C16H10Br2F4N2 in P-1 by r2SCAN+rVV10 shifted to the HSE06 gap -> long-wavelength index of refraction 1.78, optical dielectric constant 3.18, refractive index n (λ = 589 nm) 1.84, Δn(λ → ∞) 0.341, birefringence at 589 nm 0.388, constringence 21
Ba2MgRe2N6 in R-3m by r2SCAN shifted to the HSE06 gap -> long-wavelength index of refraction 2.36, optical dielectric constant 5.55, refractive index n (λ = 589 nm) 2.48, Δn(λ → ∞) 0.294, birefringence at 589 nm 0.312, direct absorption onset at α = 1 μm⁻¹ 3.25 eV
MgNiFeO(PO4)2 in Pnma by r2SCAN+U shifted to the HSE06 gap -> long-wavelength index of refraction 2.46, optical dielectric constant 6.07, refractive index n (λ = 589 nm) 1.32, Δn(λ → ∞) 0.347, birefringence at 589 nm 0.392, direct absorption onset at α = 1 μm⁻¹ 1.27 eV
Rb3IO5 in Cmcm by r2SCAN shifted to the HSE06 gap -> long-wavelength index of refraction 1.68, optical dielectric constant 2.81, refractive index n (λ = 589 nm) 1.70, Δn(λ → ∞) 0.021, birefringence at 589 nm 0.024, constringence 42
C2PN3Cl4 in Cmcm by r2SCAN+rVV10 shifted to the HSE06 gap -> long-wavelength index of refraction 1.79, optical dielectric constant 3.19, refractive index n (λ = 589 nm) 1.82, Δn(λ → ∞) 0.222, birefringence at 589 nm 0.245, constringence 31
Rb2HfTeS2 in Cmcm by r2SCAN+rVV10 shifted to the HSE06 gap -> long-wavelength index of refraction 2.22, optical dielectric constant 4.91, refractive index n (λ = 589 nm) 2.40, Δn(λ → ∞) 0.152, birefringence at 589 nm 0.244, direct absorption onset at α = 1 μm⁻¹ 2.69 eV
LuSe2Br2 in P-1 by r2SCAN+rVV10 shifted to the HSE06 gap -> long-wavelength index of refraction 2.27, optical dielectric constant 5.14, refractive index n (λ = 589 nm) 2.78, Δn(λ → ∞) 0.340, birefringence at 589 nm 0.882, direct absorption onset at α = 1 μm⁻¹ 2.11 eV
AgCuF3 in P21/c by r2SCAN shifted to the HSE06 gap -> long-wavelength index of refraction 1.75, optical dielectric constant 3.05, refractive index n (λ = 589 nm) 1.80, Δn(λ → ∞) 0.073, birefringence at 589 nm 0.098, constringence 16